DFT results

1. orthorhombic barium zincate (BaZnO2) [#63], neutral native oxygen interstitial (O(i)), supercell size: 32 atoms, reference: pure elements: HSE06 (remark: doubtful: it includes the strain energy of another functional's geometry) formation energy 0.50 eV
2. monoclinic K2PbSSe [#11]: PET-OMat-S (machine-learned potential) bulk modulus 12 GPa
3. gadolinium titanate pyrochlore, vanadium substituting for titanium, on 1 of 8 sublattice sites: PBEsol substitution energy 2.48 eV
4. monoclinic Ti2TaW2Mo4(0 0 1) slab [#12], d_slab = 20.1 Å: r2SCAN density of states within about 0.2 eV of the Fermi level 0.791 states/eV per atom
5. SrP2 [P21/c], (001) surface, 11.9 Å film: vdW-DF3-opt2 (remark: doubtful: the cells may differ in a second way, such as a distortion that only some of them made, so their differences needn't come from the stated change) work function 4.06 eV
6. CsBi2F7, (100) film, about 7 Å thick (on the ordered crystal's own axes): HSEsol theoretical band gap 4.97 eV
7. rhombohedral K3Au3As2 [#166], neutral potassium antisite on the gold site (KAu), 32 atoms/cell: r2SCAN mean outward shift of the defect site's first shell of neighbours 0.479 Å, largest shift of a host atom 0.507 Å
8. magnetite (Fe3O4) [Fd-3m]: HSE12 largest spin moment on one atom 4.199 μB; vs lab value: ordered moment = 3.6 μB (single crystal, for Fe, 298 K, B (octahedral) site, possibly 1.2% Ti, room temperature uncertain)